DFT results

SrIrGaAl3 (space group Pmma) / r²SCAN / states at Fermi level with spin-orbit coupling 0.27 per eV per atom
AsC2InV4 (space group P-6m2) / r²SCAN / elastic constant (C11) 284 GPa / elastic constant (C12) 61.4 GPa / elastic constant (C13) 112 GPa / elastic constant (C33) 313 GPa / elastic constant (C44) 133 GPa
NaScAs2O7 (space group C2) / r²SCAN / electron effective mass 0.57 electron masses
Zn3ScAlO6 (space group R3m) / r²SCAN / bulk modulus 175 GPa
Mn2Na2NiO6 (space group C2/m) / r2SCAN+U / magnetisation 0.39 T
Hf4NO (space group I41md) / r²SCAN / mean interband ε2 from 800 to 2500 nm 23
Ir6NiW5 (space group Immm) / r²SCAN / mean Bader charge (W) 0.97 e / mean Bader charge (Ni) 0.11 e / mean Bader charge (Ir) -0.82 e
GaTaV2 (space group P4/mmm) / r²SCAN / resistivity times mean free path along worst axis 48.2 ×10⁻¹⁶ Ω m²
breathing pyrochlore Cr4InLiS8 / HSE / calculated least direct gap 1.84 eV
BrCl4Os (space group P-1) / r2SCAN+rVV10 / hole mass (at 11° from [1−10]) 3.0 m_e / hole mass (at 14° from [10−1]) 6.9 m_e / hole mass (at 17° from [111]) 8.6 m_e
O9Pb2V3 (space group P1) / r2SCAN+U / gap slope with pressure -47.9 meV/GPa / calculated gap slope with log volume 2.78 eV / calculated least direct gap slope with log volume 2.77 eV / log moment slope with log volume 0.27 / hydrostatic bulk modulus 58.0 GPa
CaYAu4Zn2 (space group P4/mmm) / r²SCAN / absorption of a small sphere in water (400 to 700 nm) 36 μm²/μm³ / absorption of a small sphere in water (700 to 1350 nm) 2.0 μm²/μm³
C14H8Cl2FeN5S2 (space group P-1) / r2SCAN+rVV10 / energy above hull 272 meV/atom / cohesive energy 5.18 eV/atom / density 1.78 g/cm³
Au2MgNi (space group P4/mmm) / r²SCAN / reflectance (450 nm) 59 % / reflectance (550 nm) 62 % / reflectance (633 nm) 60 % / reflectance (650 nm) 61 %
GeO24P6Ta3 (space group R3) / r²SCAN / elastic constant (C11) 148 GPa / elastic constant (C12) 19.8 GPa / elastic constant (C13) 51.8 GPa / elastic constant (C33) 74.5 GPa / elastic constant (C44) 62.3 GPa / elastic constant (C14) -10.5 GPa
GaNb4Te8 (space group R3m) / r2SCAN+rVV10 / electron density of states mass 1.6 m_e / effective density of conduction states at 300 K 5.1e+19 per cm³ / distance to the next conduction band of its spin 0.23 eV / distance to the conduction bottom of the other spin 0.16 eV / hole mass 3.2 m_e / hole density of states mass 4.3 m_e
As2MnS4 (space group C2/m) / r2SCAN+rVV10 / distance to the next valence band of its spin 0.00 eV
Cs6WCl12 (space group R-3) / r2SCAN+rVV10 / mean Bader basin volume (Cs) 38.4 Å³ / mean Bader basin volume (W) 11.0 Å³ / mean Bader basin volume (Cl) 33.9 Å³
MgMnCrS4 (space group C2/c) / r²SCAN / mean Bader charge (Mg) 1.67 e / mean Bader charge (Mn) 1.37 e / mean Bader charge (Cr) 1.45 e / mean Bader charge (S) -1.12 e
YHfNi10 (space group Pmmm) / r²SCAN / magnetisation 0.26 T / spin polarisation at Fermi level -47 %
SrAlB3O6F2 (space group P21/c) / r2SCAN shifted to the HSE06 gap / onset of direct absorption at 1 per μm 8.09 eV / calculated onset above band gap 0.25 eV / onset of direct absorption at 10 per μm 8.73 eV / direct absorption at 589 nm 0.00 per μm / efficiency of an ideal solar cell 0.5 μm thick by direct absorption 0.0 %
Pd3Au2Bi (space group Cmmm) / r²SCAN / permittivity at 633 nm (ε1) -1.3 / permittivity at 633 nm (ε2) 25
Br6K2RbTl (space group R3) / r2SCAN+rVV10 / electrons per atom (filled shells, Rb 4p) 6.0 / band centre from the valence band top (filled shells, Rb 4p) -8.85 eV / electrons per atom (filled shells, K 3p) 6.0 / band centre from the valence band top (filled shells, K 3p) -11.60 eV / electrons per atom (filled shells, Tl 6s) 1.1 / band centre from the valence band top (filled shells, Tl 6s) -5.04 eV
Ba12Pd5Pt (space group C2/m) / r2SCAN+rVV10 / resistivity times mean free path along worst axis 48.8 ×10⁻¹⁶ Ω m²